HSE06 gives Zr2CuGe4 (Cmcm) (r2SCAN structure, axes c < a < b) a product ρλ of resistivity and mean free path (constant mean free path, along a) of 17.2 ×10⁻¹⁶ Ω m², a product ρλ of resistivity and mean free path (constant mean free path, along b) of 49.4 ×10⁻¹⁶ Ω m², a product ρλ of resistivity and mean free path (constant mean free path, along c) of 19.5 ×10⁻¹⁶ Ω m² and a product ρλ of resistivity and mean free path (constant mean free path, from the conductivity's mean over directions) of 23.1 ×10⁻¹⁶ Ω m².
PBEsol on HSE06 geometries predicts that an O vacancy (charge +2; 0.4 Å into the orthorhombic Hf0.5Zr0.5O2 from the interface; nearest its centre are O at 1.6 Å, Hf at 2.2 Å and Zr at 2.3 Å) in a stack of orthorhombic Hf0.5Zr0.5O2(100) on amorphous SiO2 (remark: atoms' shifts narrowly missed their lab check; one small model of the interface; the alloy is an ordered stand-in; atoms move off their sites) has an initial-state O 1s binding-energy shift caused by the defect (one atom 1.6 Å from the defect's centre) of 0.42 eV, an initial-state Hf 4f binding-energy shift caused by the defect (one atom 2.2 Å from the defect's centre) of 0.93 eV, an initial-state Zr 3d binding-energy shift caused by the defect (one atom 2.3 Å from the defect's centre) of 0.68 eV, an initial-state O 1s binding-energy shift caused by the defect (one atom 2.3 Å from the defect's centre) of 0.68 eV, an initial-state O 1s binding-energy shift caused by the defect (one atom 2.4 Å from the defect's centre) of 0.76 eV and an initial-state O 1s binding-energy shift caused by the defect (one atom 2.9 Å from the defect's centre, the lower in value of 2 sorts there) of 0.27 eV.
harmonic transition-state theory on rev-vdW-DF2 predicts that the reaction SiH2Cl* → SiHCl* + H* on Si-terminated hexagonal MoSi2(10-11) (remark: this method missed its lab check on barriers; no saddle, as the path falls straight to the products) has a log10 of the backward rate constant in s⁻¹ (300 °C, per site at unit coverages) of 7.5.
DD-r2SCAN predicts that scandium substituting for gallium (Sc_{Ga}) in wurtzite GaN (ground-state structure at each charge state q) (remark: not checked against measurements) has a relaxation volume (charge 0) of 5.7 Å³, a slope of the formation energy with tensile biaxial strain in the (001) plane (charge 0) of -143 meV/% and a slope of the formation energy with tensile strain under uniaxial stress along [100] (charge 0) of -48 meV/%.
r2SCAN on HSE06 geometries predicts that the ruthenium interstitial (Ruᵢ) in monoclinic HfO₂ (net charge +1, spin state S = 1/2, defect symmetry ~Ci) has a net spin on all the Hf atoms of -0.01 electrons, a net spin on all the O atoms of 0.16 electrons and a net spin on all the Ru atoms of 0.84 electrons.
HSE06 (relaxed in HSE06) gives fluorine interstitial defect in amorphous In-Ga-Zn oxide of metal composition In:Ga:Zn = 2:3:1 (at a site where it rests at charge -1 as a fluoride ion, with F bonded to Zn at 2.10 Å, In at 2.18 Å, In at 2.55 Å, In at 2.63 Å, Fermi level at the conduction band minimum, against ½F2) (remark: a learned potential made the glass; not checked against measurements; one site in one model) a formation energy (charge -1) of -3.18 eV.
HSE06-D3//r2SCAN+rVV10 gives F adatom on clean m-ZrO₂(1̄11) (0.75/nm² coverage) (remark: not checked against measurements) an adsorption energy (negative if bound) of -2.78 eV and an adsorption energy (against half a free F2 molecule) of -2.00 eV.
r2SCAN gives nitrogen at the coincidence-lattice interface of rhodium (111) with the tantalum-terminated (0001) face of WC-type TaN (solute at the most stable interstitial site, one per 1.00 nm², 16:13 coincidence cell, 13.9° rotation, TaN strained by 1.5% and 1.5%) (remark: not checked against measurements; an idealized interface, with no sites tried inside the TaN) a segregation energy from an interstitial site in bulk Rh (negative if bound) of -2.34 eV.
r2SCAN+rVV10 gives tetragonal (P42/nmc) HfO2 with Y on 6.25% of the cation sites, compensating vacancies on 1.56% of the O sites and uncompensated vacancies on 3.12% of the O sites (stress-free, one quasi-random Hf30Y2O61 cell) a density of 10.234 g/cm³.
r2SCAN+rVV10//rev-vdW-DF2 predicts that CH3C(CH2)CH3 adsorbed on Al/Rh-terminated RhAl(110) (remark: the same calculation in rev-vdW-DF2 missed its lab check on binding energies) has a harmonic free energy of adsorption at 10 Pa (200 °C) of 0.21 eV, a harmonic free energy of adsorption at 10 Pa (300 °C) of 0.47 eV and a harmonic free energy of adsorption at 10 Pa (400 °C) of 0.73 eV.
PBEsol predicts that HfLa₃Sb₅ (P6₃/mcm) (structure optimized with r2SCAN) (remark: without dispersion, so weakly bound layers or chains may lie too far apart) has a product ρλ of resistivity and mean free path (constant mean free path, along a) of 75.2 ×10⁻¹⁶ Ω m², a product ρλ of resistivity and mean free path (constant mean free path, along c) of 19.9 ×10⁻¹⁶ Ω m² and a product ρλ of resistivity and mean free path (constant mean free path, from the conductivity's mean over directions) of 39.0 ×10⁻¹⁶ Ω m².
r2SCAN predicts that SnTi₂C MAX phase (remark: not checked against measurements) has a product ρλ of resistivity and mean free path (constant mean free path, along a) of 10.4 ×10⁻¹⁶ Ω m², a product ρλ of resistivity and mean free path (constant mean free path, along c) of 26.9 ×10⁻¹⁶ Ω m² and a product ρλ of resistivity and mean free path (constant mean free path, averaged over directions) of 13.1 ×10⁻¹⁶ Ω m².